Calculated properties

DFT (PBE) run on zircon-type ScAsO4 (110), 4.8 Å thick film finished: ionization energy = 7.88 eV